Simulation summary

At the SevenNet-l3i5 (machine-learned potential) level, PbCd2S3 (Cmmm) (remark: without LO-TO splitting) shows a maximum zone-center phonon frequency (no LO-TO splitting) of 289 cm-1. According to MACE-MPA-0 (machine-learned potential), Ti2WGe6 (C222) (remark: without LO-TO splitting) has a maximum zone-center phonon frequency (no LO-TO splitting) of 289 cm-1. According to vdW-DF-C09, D022 tantalum trialuminide (+2% uniaxial strain along [001], other dimensions held) (remark: without LO-TO splitting) has a maximum zone-center phonon frequency (no LO-TO splitting) of 360 cm-1. According to PET-MAD-S 1.6 (machine-learned potential), NaYIr5Ag5 (Cmm2) (remark: without LO-TO splitting) has a maximum zone-center phonon frequency (no LO-TO splitting) of 264 cm-1.